Formula & Symmetry & Functional & net spin moment with SOC [μB per formula unit] \\
\hline
Ba4RhAu2 & C2/m & r²SCAN & 0.35 \\
Ti$_{3}$Au$_{4}$ & I4/mmm & r²SCAN & 0.60 \\
Y$_{4}$CSb$_{2}$ & I4/mmm & r2SCAN+rVV10 & 0.80 \\
La$_{6}$PdAu$_{2}$N & P2$_{1}$/c & r²SCAN & 0.37 \\
BaYbPBr & R3m & r2SCAN+rVV10 & 0.10 \\
Ca$_{4}$PdSn & C2/c & r²SCAN & 0.32 \\
Ba$_{2}$SbO$_{5}$ & Pnma & r²SCAN & 1.00 \\
HfCrSi2 & Pbam & r²SCAN & 0.17 \\
Li$_{4}$Mn$_{3}$Fe$_{3}$Te$_{2}$O$_{16}$ & Cm & r2SCAN+U & 1.00 \\
Tl$_{2}$Fe$_{2}$Br$_{7}$ & Cm & r2SCAN+U+rVV10 & 0.99 \\
Rb$_{2}$Ga(IO$_{3}$)$_{6}$ & R-3 & r²SCAN & 0.85 \\
Y$_{6}$IrIn$_{2}$ & Amm2 & r²SCAN & 2.47 \\
Hf$_{5}$Cu$_{3}$ & P4/mmm & r²SCAN & 0.29 \\
LiMn$_{2}$SbO$_{6}$ & R3 & r2SCAN+U & 8.00 \\
La$_{5}$Ag$_{4}$Sn & P4/mmm & r²SCAN & 0.58 \\
Ta5S8 & P63/mmc & r²SCAN & 1.20 \\
Fr$_{2}$YbF$_{4}$ & I4/mmm & r²SCAN & 0.05 \\
La$_{5}$Al$_{2}$Sn & I4/mcm & r²SCAN & 0.16 \\
Hf2Cu3Au & P4mm & r²SCAN & 0.62 \\
CaW$_{3}$O$_{9}$ & P2$_{1}$/m & r2SCAN+U & 1.91 \\
Zr4IrAu & F-43m & r²SCAN & 0.50 \\
Ni$_{13}$Ir$_{3}$ & Amm2 & r²SCAN & 11.20 \\
Am5V2O12 & C2/m & r2SCAN+U & 28.18 \\
Sc$_{4}$NTe$_{3}$ & Cmmm & r²SCAN & 0.48 \\
La4Au3Ge & Pmm2 & r²SCAN & 0.00 \\
Y$_{6}$PtIn$_{2}$ & P-62m & r²SCAN & 2.91 \\
La$_{5}$Ga$_{2}$Sn & I4/mcm & r²SCAN & 0.41 \\
La5Si2Te & I4/mcm & r²SCAN & 2.76 \\
Sc$_{5}$Te$_{4}$ & I4/m & r2SCAN+rVV10 & 4.49 \\
La$_{3}$IrAs & Cmcm & r2SCAN+rVV10 & 0.38 \\
Ba$_{2}$Sc$_{3}$Sn$_{4}$ & P2$_{1}$/c & r²SCAN & 0.92 \\
La4AuIn3 & P4/mmm & r²SCAN & 0.00 \\